Mg4PdPt3 [R-3m] / r2SCAN (remark: elastically unstable) / elastic constant (C11): 193 GPa / elastic constant (C12): 112 GPa / elastic constant (C13): 72.2 GPa / elastic constant (C33): 233 GPa / elastic constant (C44): 3.2 GPa / elastic constant (C14): -53.9 GPa
ordered Mg2In2.5Al0.5 [P4/m] / r2SCAN / elastic constant (C11): 66.4 GPa / elastic constant (C12): 40.2 GPa / elastic constant (C13): 34.7 GPa / elastic constant (C33): 79.0 GPa / elastic constant (C44): 13.8 GPa / elastic constant (C66): 14.9 GPa
La2MgNi2Al3 [Cm] / r2SCAN / elastic constant (C46): -3.3 GPa
Ca2Pt2InGa3 [Cm] / r2SCAN / elastic constant (C46): 2.5 GPa